First-principles data

tetragonal AgInTe2 [I-42m, no. 121], (110) in-plane biaxial strain of +0.5%
functional: r²SCAN
computed band gap: 1.3 eV
experimental value: unstrained AgInTe2 (I-42d): band gap 1.0 eV (bulk)

tetragonal MgTiZn [P4/nmm, no. 129]
functional: r²SCAN
average DOS within approximately ±0.2 eV of the Fermi level: 0.595 states/eV per atom
direction-averaged Drude plasma frequency: 3.894 eV
free-carrier plasma energy in the ab plane: 4.335 eV
bare c-axis plasma frequency ωp,c: 2.811 eV
direction-averaged resistivity scaling figure of merit (ρ0λ): 14.40 10⁻¹⁶ Ω m²
basal-plane ρλ: 12.09 10⁻¹⁶ Ω m²

trigonal TaTi4CN4 [P3m1, no. 156]
functional: HSE06
remark: doubtful: it includes the strain energy of another functional's geometry
formation energy per atom: -1.2 eV atom⁻¹

tetragonal In3As2Sb [I-4m2, no. 119]
functional: PET-OMAD-S (machine-learned potential)
formation energy per atom: -0.1 eV atom⁻¹